According to LAK on r²SCAN geometries, an O atom (bonded to 2 In and 1 Zn; 2.71 Å from the defect) at interstitial H (charge -1; as a hydroxyl; nearest metals Zn at 2.5 Å, In at 2.7 Å, Ga at 2.9 Å, In at 3.0 Å and In at 3.0 Å) in a-InGaZnO4 model prepared by cooling at 270 K/ps (remark: such values missed their lab check; a learned potential made the glass; it may ionize in a larger cell; metals trap two of the electrons, and in HSE06 such forms are almost never as stable as charge +1) has a C_Q (e²qQ/h) of ¹⁷O of 4.84 MHz.